crystal & case & theory & remark & QCC C_Q for Zn-67 [MHz] \\
\hline
amorphous InGaZnO4 (cooled at 3 K/ps) & Zn atom (bonded to 4 O at 1.86 to 2.10 Å), defect-free, quenched sample 8 & LAK on r2SCAN geometries & such values missed their lab check; a learned potential made the glass & -30.8 \\